Relaxed structures from a DFT study of Ca on Sn's site in SnO2 (P42/mnm)

They can include metastable forms and reference structures, such as a clean host or a free molecule. Learned potentials proposed many of the starting structures, and made any amorphous part.

A periodic cell (CaO80Sn39, net moment 2 μB), relaxed in HSE06:
120
Lattice="9.5091 -4.7546 -6.3757 -4.7546 -9.5091 6.3757 -9.5091 4.7546 -6.3757" pbc="T T T"
O 1.015 -1.003 -10.946
O -1.469 -1.427 -9.576
O -3.308 1.461 -9.579
O 1.527 -3.369 -9.529
Sn 0.093 -0.085 -9.483
O -3.838 -5.648 -7.979
O -0.889 -3.799 -7.977
O 3.879 -3.847 -7.952
Sn -2.364 -2.373 -7.975
Sn 2.427 -2.406 -7.96
O -3.823 -0.927 -7.973
O -5.654 0.905 -7.966
O 0.97 -0.955 -7.896
O -3.269 -7.918 -6.376
O 3.302 -6.226 -6.376
O -1.416 -6.143 -6.376
Sn 4.782 -4.798 -6.376
Sn -4.742 -4.748 -6.376
Sn 0.026 -4.731 -6.376
O -3.29 -3.29 -6.376
O 1.512 -3.332 -6.376
O 6.249 -3.314 -6.376
O -6.204 -1.462 -6.376
O -1.454 -1.447 -6.376
Sn -4.739 -0.02 -6.376
O -3.283 1.437 -6.376
O -8.052 1.469 -6.376
Ca -9.344 4.593 -6.376
O 0.97 -0.955 -4.856
O -0.921 -8.582 -4.788
O 3.806 -8.598 -4.774
Sn 7.121 -7.164 -4.797
Sn -2.36 -7.097 -4.801
Sn 2.366 -7.136 -4.783
Sn -7.223 -7.039 -4.781
O 0.923 -5.686 -4.784
O 5.673 -5.698 -4.769
O -3.838 -5.648 -4.772
O -5.698 -3.838 -4.794
O -0.889 -3.799 -4.774
O 3.879 -3.847 -4.799
Sn -7.139 -2.373 -4.784
Sn -2.364 -2.373 -4.777
Sn 2.427 -2.406 -4.792
O -8.585 -0.921 -4.786
O -3.823 -0.927 -4.778
O -5.654 0.905 -4.786
Sn -7.101 2.351 -4.757
O -5.725 -8.536 -4.632
Sn 0.093 -0.085 -3.268
O -1.377 -11.012 -3.158
Sn -0.017 -9.489 -3.202
Sn 4.742 -9.493 -3.183
O 6.21 -8.053 -3.185
O -3.331 -8.022 -3.204
O 1.443 -8.048 -3.184
O -6.231 -6.198 -3.201
O -1.458 -6.194 -3.193
O 3.299 -6.22 -3.187
Sn 0.019 -4.756 -3.193
Sn 4.756 -4.773 -3.19
Sn -9.526 -4.735 -3.174
Sn -4.767 -4.739 -3.193
O 1.527 -3.369 -3.222
O -8.066 -3.293 -3.192
O -3.299 -3.299 -3.191
O -6.21 -1.466 -3.188
O -10.967 -1.44 -3.182
O -1.469 -1.427 -3.176
Sn -9.49 -0.001 -3.183
Sn -4.753 -0.019 -3.186
O -3.308 1.461 -3.172
O 1.014 -1.004 -1.806
Sn 2.286 -11.793 -1.595
O 0.896 -10.359 -1.573
O -5.658 -8.603 -1.597
O -0.963 -8.565 -1.614
O 3.811 -8.592 -1.582
Sn -7.128 -7.149 -1.601
Sn -2.402 -7.1 -1.603
Sn 2.37 -7.127 -1.592
O -8.581 -5.683 -1.597
O -3.866 -5.678 -1.604
O 0.924 -5.676 -1.589
O -10.43 -3.828 -1.588
O -5.703 -3.844 -1.602
O -0.911 -3.841 -1.606
Sn -7.143 -2.382 -1.593
Sn -2.388 -2.41 -1.579
Sn 2.408 -2.404 -1.619
Sn -11.869 -2.342 -1.575
O -8.586 -0.932 -1.592
O -3.836 -0.944 -1.606
O -1.412 -10.976 0
O 3.311 -10.991 0
Sn -4.754 -9.498 0
Sn -0.065 -9.435 0
O -3.306 -8.034 0
O 1.427 -8.029 0
O -10.972 -6.213 0
O -6.214 -6.234 0
O -1.467 -6.195 0
Sn -9.511 -4.769 0
Sn -4.788 -4.765 0
Sn 0.005 -4.743 0
O -3.341 -3.36 0
O -8.057 -3.311 0
O -1.57 -1.504 0
O 0.896 -10.359 1.573
O -5.658 -8.603 1.597
O -0.963 -8.565 1.614
Sn -7.128 -7.149 1.601
Sn -2.402 -7.1 1.603
O -8.581 -5.683 1.597
O -3.866 -5.678 1.604
O -0.91 -3.84 1.606
O -1.377 -11.012 3.157
O -3.331 -8.022 3.204
O -6.231 -6.198 3.201
O -5.724 -8.536 4.632

A periodic cell (CaO80Sn39, charge -1, net moment 1 μB), relaxed in HSE06:
120
Lattice="9.5091 -4.7546 -6.3757 -4.7546 -9.5091 6.3757 -9.5091 4.7546 -6.3757" pbc="T T T"
O 1 -0.995 -10.96
O -1.475 -1.466 -9.555
O 1.522 -3.37 -9.536
O -3.353 1.488 -9.542
O -3.824 -5.653 -7.982
O -0.9 -3.817 -7.976
O 3.853 -3.834 -7.955
Sn -2.372 -2.379 -7.976
Sn 2.391 -2.371 -7.975
O -3.836 -0.928 -7.964
O 0.933 -0.923 -7.958
O -5.681 0.907 -7.963
O -3.227 -7.934 -6.396
O 3.303 -6.219 -6.378
O -1.408 -6.147 -6.369
Sn -4.746 -4.76 -6.379
Sn 4.779 -4.781 -6.383
Sn 0.024 -4.732 -6.376
O -3.295 -3.296 -6.376
O 1.492 -3.313 -6.386
O 6.234 -3.31 -6.398
O -6.207 -1.459 -6.375
O -1.459 -1.451 -6.376
Sn -4.754 -0.006 -6.374
O -3.297 1.446 -6.364
O -8.052 1.462 -6.378
Ca -9.435 4.683 -6.334
O 0.968 -0.957 -4.866
O -0.915 -8.574 -4.788
O 3.808 -8.601 -4.773
Sn -7.11 -7.152 -4.765
Sn -2.377 -7.107 -4.796
Sn 2.376 -7.132 -4.783
Sn 7.127 -7.141 -4.793
O 0.939 -5.672 -4.785
O 5.661 -5.69 -4.771
O -3.839 -5.649 -4.771
O 3.859 -3.852 -4.801
O -5.684 -3.83 -4.794
O -0.894 -3.798 -4.776
Sn -7.133 -2.377 -4.784
Sn -2.374 -2.37 -4.779
Sn 2.423 -2.406 -4.797
O -8.585 -0.927 -4.788
O -3.836 -0.921 -4.776
O -5.673 0.915 -4.786
Sn -7.125 2.375 -4.762
O -5.719 -8.539 -4.637
Sn 0.096 -0.093 -3.272
O -1.377 -11.006 -3.163
Sn -4.753 -9.504 -3.192
Sn -0.021 -9.481 -3.2
Sn 4.751 -9.501 -3.185
O 6.201 -8.057 -3.191
O -3.28 -8.028 -3.182
O 1.447 -8.042 -3.186
O -6.256 -6.157 -3.164
O -1.444 -6.194 -3.198
O 3.302 -6.215 -3.186
Sn -9.484 -4.776 -3.189
Sn 0.017 -4.755 -3.195
Sn 4.757 -4.759 -3.185
Sn -4.774 -4.749 -3.187
O 1.508 -3.35 -3.221
O -8.049 -3.305 -3.194
O -3.304 -3.304 -3.194
O -6.215 -1.461 -3.189
O -10.959 -1.445 -3.192
O -1.474 -1.432 -3.18
Sn -9.491 0.003 -3.187
Sn -4.771 -0.001 -3.185
O -3.316 1.467 -3.176
O 0.989 -0.983 -1.772
Sn 2.283 -11.791 -1.593
O 0.901 -10.36 -1.587
O -5.68 -8.58 -1.583
O -0.931 -8.566 -1.592
O 3.818 -8.59 -1.588
Sn -7.138 -7.139 -1.591
Sn -2.382 -7.11 -1.601
Sn 2.374 -7.127 -1.593
O -8.582 -5.679 -1.577
O -3.852 -5.678 -1.599
O 0.926 -5.676 -1.589
O -0.919 -3.851 -1.609
O -10.404 -3.831 -1.611
O -5.69 -3.831 -1.592
Sn -11.845 -2.351 -1.581
Sn -7.139 -2.382 -1.592
Sn -2.4 -2.417 -1.582
Sn 2.387 -2.383 -1.613
O -8.586 -0.934 -1.595
O -3.85 -0.942 -1.615
O -1.425 -10.97 -0.008
O 3.311 -10.982 -0.022
Sn -4.753 -9.504 -0.028
Sn -0.025 -9.474 0.015
O -3.295 -8.044 0.001
O 1.444 -8.04 0.001
O -10.965 -6.213 -0.002
O -6.216 -6.225 0.01
O -1.459 -6.2 0.004
Sn -9.517 -4.759 0.001
Sn -4.779 -4.771 0.004
Sn 0.004 -4.741 0
O -3.345 -3.359 0.009
O -8.055 -3.304 0.003
O -1.569 -1.529 -0.02
O 0.944 -10.424 1.57
O -5.655 -8.609 1.587
O -0.932 -8.583 1.614
Sn -7.125 -7.149 1.603
Sn -2.388 -7.12 1.599
O -8.579 -5.674 1.599
O -3.859 -5.693 1.604
O -0.916 -3.844 1.604
O -1.391 -11.006 3.157
O -3.318 -8.032 3.197
O -6.228 -6.198 3.198
O -5.737 -8.526 4.592

A periodic cell (CaO80Sn39, charge -2), relaxed in HSE06:
120
Lattice="9.5091 -4.7546 -6.3757 -4.7546 -9.5091 6.3757 -9.5091 4.7546 -6.3757" pbc="T T T"
O 0.977 -0.979 -10.986
O -1.482 -1.471 -9.552
Sn 0 0 -9.565
O 1.503 -3.355 -9.536
O -3.364 1.494 -9.538
O -3.828 -5.654 -7.983
O -0.908 -3.816 -7.974
O 3.83 -3.838 -7.954
Sn -2.384 -2.377 -7.974
Sn 2.384 -2.37 -7.969
O -3.85 -0.923 -7.967
O -5.701 0.916 -7.962
O 0.926 -0.923 -7.948
O -3.19 -7.956 -6.376
O -1.404 -6.153 -6.376
O 3.301 -6.211 -6.376
Sn -4.754 -4.771 -6.376
Sn 4.773 -4.76 -6.376
Sn 0.018 -4.733 -6.376
O -3.303 -3.301 -6.376
O 1.468 -3.294 -6.376
O 6.211 -3.297 -6.376
O -6.212 -1.457 -6.376
O -1.468 -1.456 -6.376
Sn -4.768 0.005 -6.376
Sn 0 0 -6.376
O -8.055 1.458 -6.376
O -3.313 1.455 -6.376
O -0.892 -8.577 -4.764
O 3.82 -8.587 -4.783
Sn -7.118 -7.147 -4.766
Sn -2.359 -7.116 -4.79
Sn 2.377 -7.131 -4.784
Sn 7.113 -7.147 -4.79
O -3.828 -5.654 -4.769
O 0.935 -5.676 -4.783
O 5.647 -5.686 -4.764
O -5.678 -3.826 -4.788
O -0.908 -3.816 -4.778
O 3.83 -3.838 -4.797
Sn -7.132 -2.377 -4.783
Sn -2.384 -2.377 -4.778
Sn 2.384 -2.37 -4.782
O -8.585 -0.927 -4.788
O -3.85 -0.923 -4.784
O 0.926 -0.923 -4.803
O -5.701 0.916 -4.79
Sn -7.145 2.393 -4.766
O -5.731 -8.53 -4.61
O -1.391 -11.003 -3.162
Sn 0.018 -9.522 -3.186
Sn 4.742 -9.511 -3.191
O 1.461 -8.053 -3.185
O 6.194 -8.063 -3.189
O -3.273 -8.038 -3.176
O -6.257 -6.154 -3.161
O -1.439 -6.2 -3.189
O 3.294 -6.21 -3.185
Sn -9.491 -4.767 -3.19
Sn -4.768 -4.756 -3.184
Sn 0.013 -4.752 -3.191
Sn 4.737 -4.741 -3.186
O 1.503 -3.355 -3.215
O -8.048 -3.298 -3.191
O -3.315 -3.308 -3.186
O -6.215 -1.456 -3.191
O -1.482 -1.471 -3.2
O -10.948 -1.446 -3.186
Sn -9.496 0.003 -3.184
Sn -4.772 0.013 -3.19
Sn 0 0 -3.187
O -3.364 1.494 -3.214
O 0.977 -0.979 -1.766
Sn 2.391 -11.901 -1.61
O 0.947 -10.424 -1.586
O -5.68 -8.585 -1.572
O -0.904 -8.586 -1.592
O 3.831 -8.581 -1.588
Sn -7.139 -7.138 -1.594
Sn -2.37 -7.131 -1.598
Sn 2.377 -7.131 -1.593
O -8.584 -5.67 -1.578
O -3.846 -5.692 -1.598
O 0.924 -5.682 -1.588
O -0.926 -3.854 -1.607
O -10.401 -3.822 -1.612
O -5.689 -3.833 -1.593
Sn -11.868 -2.361 -1.586
Sn -7.132 -2.377 -1.592
Sn -2.396 -2.392 -1.586
Sn 2.364 -2.362 -1.61
O -8.574 -0.921 -1.593
O -3.862 -0.931 -1.611
O -1.441 -10.964 0
O 3.301 -10.966 0
Sn 0.013 -9.514 0
O -3.286 -8.053 0
O 1.458 -8.051 0
O -10.965 -6.211 0
O -6.222 -6.214 0
O -1.452 -6.207 0
Sn -4.772 -4.775 0
Sn -9.527 -4.748 0
Sn 0 -4.738 0
O -3.35 -3.356 0
O -8.055 -3.297 0
O -1.564 -1.553 0
Ca 0 0 0
O 0.947 -10.424 1.586
O -5.68 -8.585 1.572
O -0.904 -8.586 1.591
Sn -7.139 -7.138 1.594
Sn -2.37 -7.131 1.598
O -8.584 -5.67 1.578
O -3.846 -5.692 1.598
O -0.926 -3.854 1.607
O -1.391 -11.003 3.162
O -3.273 -8.038 3.176
O -6.257 -6.154 3.16
O -5.731 -8.53 4.61

A periodic cell (CaO80Sn39, net moment 2 μB), relaxed in DD-r2SCAN (24.3% exact exchange):
120
Lattice="9.4416 -4.7208 -6.343 -4.7208 -9.4416 6.343 -9.4416 4.7208 -6.343" pbc="T T T"
O 1.015 -1.005 -10.877
O 1.519 -3.354 -9.48
O -1.457 -1.416 -9.526
O -3.284 1.446 -9.532
Sn 0.091 -0.085 -9.433
O -3.808 -5.612 -7.939
O -0.883 -3.773 -7.936
O 3.852 -3.821 -7.911
Sn -2.346 -2.36 -7.934
Sn 2.411 -2.392 -7.919
O 0.966 -0.953 -7.855
O -3.792 -0.926 -7.933
O -5.611 0.896 -7.924
O -3.251 -7.862 -6.343
O 3.281 -6.183 -6.343
O -1.406 -6.101 -6.343
Sn 4.751 -4.767 -6.343
Sn -4.707 -4.718 -6.343
Sn 0.027 -4.7 -6.343
O -3.268 -3.272 -6.343
O 1.5 -3.313 -6.343
O 6.202 -3.293 -6.343
O -6.156 -1.452 -6.343
O -1.441 -1.437 -6.343
Sn -4.701 -0.025 -6.343
O -3.26 1.423 -6.343
O -7.995 1.456 -6.343
Ca -9.258 4.54 -6.343
O -0.917 -8.522 -4.763
Sn 2.351 -7.088 -4.759
Sn 7.073 -7.115 -4.772
Sn -7.171 -6.991 -4.758
Sn -2.345 -7.05 -4.776
O 0.918 -5.652 -4.76
O -5.659 -3.811 -4.769
O 3.852 -3.821 -4.775
Sn -7.087 -2.358 -4.759
Sn -2.346 -2.36 -4.752
Sn 2.411 -2.392 -4.767
O 0.966 -0.953 -4.831
O -8.521 -0.919 -4.762
O -3.792 -0.926 -4.753
O -5.611 0.896 -4.762
O 3.778 -8.537 -4.75
O 5.635 -5.663 -4.744
O -3.808 -5.612 -4.747
O -0.883 -3.773 -4.75
Sn -7.045 2.327 -4.732
O -5.682 -8.479 -4.617
Sn 0.091 -0.085 -3.253
Sn -0.016 -9.424 -3.185
Sn 4.709 -9.428 -3.167
O -3.311 -7.967 -3.187
O 1.432 -7.994 -3.167
O 6.165 -8.001 -3.169
O -6.183 -6.156 -3.185
O -1.445 -6.151 -3.177
O 3.278 -6.176 -3.171
Sn -9.458 -4.703 -3.158
Sn -4.733 -4.707 -3.176
Sn 0.02 -4.726 -3.176
Sn 4.725 -4.742 -3.174
O 1.519 -3.354 -3.206
O -8.01 -3.274 -3.176
O -3.276 -3.28 -3.174
O -6.164 -1.456 -3.172
O -10.887 -1.43 -3.166
O -1.457 -1.416 -3.16
Sn -9.422 -0.005 -3.167
Sn -4.717 -0.021 -3.169
O -3.284 1.446 -3.154
O -1.361 -10.938 -3.14
O 1.015 -1.006 -1.809
Sn 2.27 -11.712 -1.585
O 0.892 -10.287 -1.564
O -5.62 -8.541 -1.589
O -0.959 -8.504 -1.606
O 3.783 -8.532 -1.574
Sn -7.077 -7.099 -1.593
Sn -2.385 -7.051 -1.594
Sn 2.355 -7.079 -1.584
O -8.518 -5.646 -1.589
O -3.837 -5.641 -1.595
O 0.92 -5.639 -1.58
O -10.359 -3.801 -1.58
O -5.664 -3.817 -1.593
O -0.904 -3.813 -1.599
Sn -7.091 -2.367 -1.584
Sn -2.368 -2.394 -1.571
Sn 2.396 -2.394 -1.611
Sn -11.786 -2.329 -1.567
O -8.524 -0.931 -1.583
O -3.806 -0.942 -1.598
O -1.399 -10.899 0
O 3.289 -10.911 0
Sn -4.72 -9.433 0
Sn -0.065 -9.369 0
O -3.284 -7.981 0
O 1.415 -7.974 0
O -10.892 -6.169 0
O -6.168 -6.19 0
O -1.454 -6.151 0
Sn -9.444 -4.736 0
Sn -4.754 -4.733 0
Sn 0.005 -4.712 0
O -8.001 -3.292 0
O -3.316 -3.339 0
O -1.559 -1.489 0
O 0.892 -10.287 1.564
O -5.62 -8.541 1.589
O -0.959 -8.504 1.606
Sn -7.077 -7.099 1.593
Sn -2.385 -7.051 1.595
O -8.518 -5.646 1.589
O -3.837 -5.641 1.595
O -0.904 -3.813 1.599
O -1.361 -10.938 3.14
O -3.311 -7.967 3.187
O -6.183 -6.156 3.186
O -5.681 -8.479 4.617

A periodic cell (CaO80Sn39, charge -1, net moment 1 μB), relaxed in DD-r2SCAN (24.3% exact exchange):
120
Lattice="9.4416 -4.7208 -6.343 -4.7208 -9.4416 6.343 -9.4416 4.7208 -6.343" pbc="T T T"
O 0.997 -0.994 -10.894
O 1.511 -3.352 -9.487
O -1.463 -1.454 -9.505
O -3.333 1.476 -9.494
O -3.796 -5.615 -7.943
O -0.897 -3.79 -7.935
O 3.823 -3.807 -7.914
Sn -2.356 -2.365 -7.935
Sn 2.374 -2.356 -7.934
O -3.807 -0.925 -7.925
O 0.927 -0.92 -7.917
O -5.642 0.899 -7.922
O -3.209 -7.878 -6.365
Sn 4.746 -4.749 -6.35
O 1.479 -3.293 -6.354
O 6.185 -3.288 -6.367
O 3.28 -6.175 -6.346
O -1.399 -6.104 -6.336
Sn -4.713 -4.728 -6.347
Sn 0.022 -4.7 -6.344
O -3.275 -3.276 -6.343
O -6.162 -1.449 -6.343
O -1.448 -1.44 -6.343
Sn -4.718 -0.009 -6.342
O -7.996 1.448 -6.346
O -3.276 1.433 -6.331
Ca -9.361 4.641 -6.299
O -0.912 -8.512 -4.764
Sn -2.364 -7.059 -4.772
Sn 2.358 -7.082 -4.759
Sn 7.077 -7.09 -4.768
O 0.932 -5.636 -4.762
O -5.646 -3.802 -4.771
O -0.89 -3.771 -4.752
O 3.83 -3.825 -4.777
Sn -7.084 -2.361 -4.76
Sn -2.358 -2.355 -4.755
Sn 2.405 -2.391 -4.773
O 0.962 -0.953 -4.842
O -8.524 -0.923 -4.764
O -3.807 -0.919 -4.752
O -5.634 0.907 -4.763
O 3.778 -8.539 -4.749
Sn -7.063 -7.1 -4.743
O 5.622 -5.653 -4.747
O -3.811 -5.611 -4.746
Sn -7.071 2.353 -4.738
O -5.682 -8.477 -4.612
Sn 0.094 -0.093 -3.257
Sn -4.721 -9.437 -3.175
Sn -0.023 -9.414 -3.184
Sn 4.716 -9.434 -3.17
O -3.261 -7.974 -3.164
O 1.433 -7.987 -3.17
O 6.155 -8.003 -3.175
O 3.278 -6.17 -3.17
O -1.434 -6.15 -3.182
Sn -9.418 -4.742 -3.173
Sn -4.742 -4.716 -3.171
Sn 0.016 -4.723 -3.179
Sn 4.722 -4.727 -3.169
O -7.995 -3.284 -3.178
O -3.284 -3.284 -3.178
O 1.496 -3.331 -3.205
O -10.88 -1.434 -3.176
O -6.171 -1.45 -3.173
O -1.463 -1.42 -3.164
Sn -9.425 0.001 -3.171
Sn -4.737 -0.002 -3.169
O -3.295 1.454 -3.16
O -1.364 -10.93 -3.147
O -6.212 -6.112 -3.149
O 0.986 -0.982 -1.769
Sn 2.264 -11.707 -1.585
O 0.894 -10.286 -1.579
O -5.643 -8.518 -1.575
O -0.929 -8.503 -1.584
O 3.788 -8.529 -1.58
Sn -7.089 -7.089 -1.584
Sn -2.367 -7.06 -1.593
Sn 2.357 -7.078 -1.585
O -8.521 -5.641 -1.569
O -3.824 -5.64 -1.591
O 0.92 -5.639 -1.581
O -10.334 -3.803 -1.604
O -5.652 -3.803 -1.584
O -0.915 -3.823 -1.602
Sn -7.09 -2.366 -1.584
Sn -2.384 -2.401 -1.575
Sn 2.372 -2.37 -1.605
Sn -11.764 -2.335 -1.575
O -8.526 -0.931 -1.587
O -3.822 -0.939 -1.608
O -1.414 -10.892 -0.008
O 3.287 -10.901 -0.023
Sn -4.72 -9.437 -0.028
Sn -0.028 -9.406 0.014
O -3.275 -7.989 0.001
O 1.43 -7.985 0.001
O -10.886 -6.169 -0.002
O -6.173 -6.18 0.01
O -1.448 -6.155 0.004
Sn -9.451 -4.725 0
Sn -4.747 -4.738 0.003
Sn 0.001 -4.708 -0.001
O -8.001 -3.284 0.003
O -3.322 -3.337 0.009
O -1.56 -1.516 -0.021
O 0.937 -10.352 1.56
O -5.619 -8.546 1.579
O -0.93 -8.521 1.606
Sn -7.077 -7.098 1.595
Sn -2.373 -7.071 1.591
O -3.831 -5.654 1.595
O -8.518 -5.636 1.591
O -0.912 -3.815 1.596
O -1.379 -10.93 3.14
O -3.3 -7.977 3.18
O -6.183 -6.153 3.182
O -5.697 -8.466 4.572

A periodic cell (CaO80Sn39, charge -2), relaxed in DD-r2SCAN (24.3% exact exchange):
120
Lattice="9.4416 -4.7208 -6.343 -4.7208 -9.4416 6.343 -9.4416 4.7208 -6.343" pbc="T T T"
O 0.973 -0.976 -10.925
O 1.492 -3.335 -9.487
O -1.468 -1.458 -9.501
Sn 0 0 -9.515
O -3.343 1.483 -9.489
O -3.799 -5.616 -7.942
O -0.903 -3.788 -7.932
O 3.801 -3.81 -7.913
Sn -2.367 -2.361 -7.932
Sn 2.368 -2.354 -7.929
O -3.821 -0.919 -7.926
O 0.922 -0.919 -7.907
O -5.661 0.909 -7.92
O -3.168 -7.901 -6.343
O 3.279 -6.166 -6.343
O -1.395 -6.109 -6.343
Sn -4.719 -4.737 -6.343
Sn 0.018 -4.7 -6.343
Sn 4.74 -4.728 -6.343
O -3.281 -3.28 -6.343
O 1.456 -3.273 -6.343
O 6.163 -3.275 -6.343
O -6.166 -1.446 -6.343
O -1.456 -1.444 -6.343
Sn -4.732 0.004 -6.343
Sn 0 0 -6.343
O -7.998 1.443 -6.343
O -3.292 1.443 -6.343
O 3.792 -8.524 -4.758
Sn -2.344 -7.067 -4.764
Sn 2.36 -7.081 -4.759
Sn 7.065 -7.095 -4.764
O 0.929 -5.638 -4.758
O -5.639 -3.797 -4.763
O -0.903 -3.788 -4.753
O 3.801 -3.81 -4.773
Sn -7.081 -2.36 -4.758
Sn -2.367 -2.361 -4.753
Sn 2.368 -2.354 -4.757
O -8.523 -0.923 -4.763
O -3.821 -0.919 -4.759
O 0.922 -0.919 -4.779
O -5.661 0.909 -4.766
O -0.887 -8.514 -4.739
Sn -7.071 -7.093 -4.742
O -3.799 -5.616 -4.743
O 5.608 -5.649 -4.739
Sn -7.091 2.372 -4.742
O -5.694 -8.466 -4.582
Sn 0.017 -9.454 -3.17
Sn 4.708 -9.443 -3.175
O -3.252 -7.983 -3.158
O 1.449 -7.998 -3.168
O 6.149 -8.007 -3.172
O -1.428 -6.155 -3.172
O 3.272 -6.164 -3.168
Sn -9.424 -4.733 -3.173
Sn -4.733 -4.722 -3.168
Sn 0.013 -4.719 -3.175
Sn 4.704 -4.709 -3.17
O -7.993 -3.277 -3.174
O -3.293 -3.286 -3.17
O 1.492 -3.335 -3.198
O -1.468 -1.458 -3.185
O -10.869 -1.434 -3.17
O -6.169 -1.444 -3.174
Sn -9.429 0.002 -3.168
Sn -4.738 0.012 -3.173
Sn 0 0 -3.171
O -3.343 1.483 -3.197
O -1.378 -10.925 -3.146
O -6.212 -6.107 -3.144
O 0.973 -0.976 -1.76
Sn 2.37 -11.814 -1.601
O 0.94 -10.35 -1.577
O -5.642 -8.522 -1.564
O -0.9 -8.523 -1.583
O 3.803 -8.518 -1.579
Sn -7.088 -7.087 -1.585
Sn -2.354 -7.08 -1.589
Sn 2.36 -7.081 -1.584
O -3.817 -5.653 -1.589
O -8.521 -5.631 -1.569
O 0.918 -5.644 -1.579
O -10.329 -3.793 -1.604
O -5.65 -3.803 -1.584
O -0.922 -3.826 -1.599
Sn -7.081 -2.36 -1.583
Sn -2.377 -2.374 -1.578
Sn -11.785 -2.346 -1.578
Sn 2.35 -2.349 -1.601
O -8.512 -0.917 -1.584
O -3.833 -0.928 -1.603
O -1.429 -10.884 0
O 3.278 -10.884 0
Sn 0.012 -9.445 0
O -3.265 -7.997 0
O 1.445 -7.996 0
O -10.883 -6.167 0
O -6.177 -6.168 0
O -1.44 -6.161 0
Sn -9.46 -4.713 0
Sn -4.738 -4.741 0
Sn -0.002 -4.704 0
O -8 -3.276 0
O -3.326 -3.332 0
O -1.552 -1.541 0
Ca 0 0 0
O 0.94 -10.35 1.578
O -5.642 -8.522 1.564
O -0.9 -8.523 1.584
Sn -7.088 -7.087 1.586
Sn -2.354 -7.08 1.59
O -3.817 -5.653 1.59
O -8.521 -5.631 1.57
O -0.922 -3.826 1.6
O -1.378 -10.924 3.146
O -6.212 -6.107 3.145
O -3.252 -7.983 3.159
O -5.694 -8.466 4.582

A periodic cell (CaO80Sn39, net moment 2 μB), relaxed in HSEsol:
120
Lattice="9.4363 -4.7181 -6.3447 -4.7181 -9.4363 6.3447 -9.4363 4.7181 -6.3447" pbc="T T T"
O 1.008 -0.999 -10.893
O 1.518 -3.349 -9.483
O -1.459 -1.416 -9.53
O -3.281 1.445 -9.533
Sn 0.09 -0.083 -9.439
O -3.804 -5.607 -7.941
O -0.881 -3.771 -7.939
O 3.851 -3.819 -7.913
Sn -2.346 -2.358 -7.936
Sn 2.409 -2.389 -7.922
O 0.964 -0.95 -7.859
O -3.792 -0.924 -7.935
O -5.609 0.896 -7.926
O -3.251 -7.858 -6.345
O 3.277 -6.18 -6.345
O -1.405 -6.098 -6.345
Sn 4.748 -4.764 -6.345
Sn -4.703 -4.716 -6.345
Sn 0.027 -4.696 -6.345
O -3.265 -3.268 -6.345
O 1.501 -3.309 -6.345
O 6.204 -3.295 -6.345
O -6.154 -1.453 -6.345
O -1.441 -1.437 -6.345
Sn -4.701 -0.023 -6.345
O -3.258 1.423 -6.345
O -7.989 1.454 -6.345
Ca -9.27 4.554 -6.345
O -0.915 -8.519 -4.765
O 3.777 -8.534 -4.751
Sn 2.349 -7.084 -4.76
Sn 7.068 -7.111 -4.773
Sn -7.162 -6.992 -4.758
Sn -2.341 -7.045 -4.777
O 0.916 -5.646 -4.761
O -5.655 -3.812 -4.771
O -0.881 -3.771 -4.751
O 3.851 -3.818 -4.777
Sn -7.083 -2.358 -4.76
Sn -2.346 -2.358 -4.753
Sn 2.409 -2.389 -4.768
O 0.964 -0.951 -4.83
O -8.518 -0.918 -4.763
O -3.792 -0.924 -4.754
O -5.609 0.896 -4.763
O 5.629 -5.66 -4.745
O -3.804 -5.606 -4.748
Sn -7.045 2.329 -4.734
O -5.677 -8.475 -4.612
Sn -0.015 -9.42 -3.185
Sn 4.707 -9.423 -3.168
O -3.307 -7.961 -3.189
O 1.432 -7.99 -3.168
O 6.163 -7.995 -3.169
O -6.179 -6.154 -3.185
O 3.275 -6.174 -3.172
O -1.444 -6.149 -3.177
Sn -9.451 -4.702 -3.159
Sn -4.729 -4.705 -3.177
Sn 0.02 -4.722 -3.177
Sn 4.72 -4.739 -3.175
O -8.004 -3.272 -3.176
O -3.273 -3.277 -3.175
O 1.518 -3.349 -3.206
O -6.162 -1.456 -3.173
O -10.881 -1.43 -3.167
O -1.459 -1.416 -3.159
Sn 0.09 -0.083 -3.25
Sn -9.416 -0.004 -3.168
Sn -4.716 -0.021 -3.17
O -3.281 1.445 -3.156
O -1.363 -10.932 -3.143
O 1.008 -0.999 -1.796
Sn 2.274 -11.71 -1.586
O 0.893 -10.283 -1.564
O -5.615 -8.537 -1.589
O -0.956 -8.502 -1.607
O 3.781 -8.53 -1.574
Sn -7.072 -7.097 -1.593
Sn 2.353 -7.076 -1.584
Sn -2.382 -7.048 -1.595
O -8.513 -5.643 -1.589
O -3.835 -5.638 -1.595
O 0.919 -5.636 -1.581
O -10.351 -3.8 -1.58
O -5.66 -3.816 -1.594
O -0.903 -3.811 -1.598
Sn -7.087 -2.366 -1.585
Sn -2.368 -2.393 -1.571
Sn 2.391 -2.389 -1.61
Sn -11.778 -2.327 -1.567
O -8.52 -0.928 -1.583
O -3.808 -0.942 -1.599
O -1.4 -10.894 0
O 3.291 -10.91 0
Sn -4.716 -9.428 0
Sn -0.063 -9.366 0
O -3.28 -7.976 0
O 1.415 -7.97 0
O -10.885 -6.168 0
O -6.165 -6.188 0
O -1.453 -6.149 0
Sn -9.437 -4.735 0
Sn -4.751 -4.732 0
Sn 0.005 -4.71 0
O -7.995 -3.29 0
O -3.312 -3.337 0
O -1.559 -1.485 0
O 0.893 -10.284 1.565
O -5.615 -8.537 1.589
O -0.956 -8.502 1.607
Sn -7.072 -7.097 1.593
Sn -2.382 -7.048 1.595
O -8.513 -5.642 1.59
O -3.835 -5.638 1.596
O -0.903 -3.811 1.598
O -1.363 -10.931 3.143
O -3.307 -7.961 3.189
O -6.179 -6.154 3.185
O -5.677 -8.475 4.612
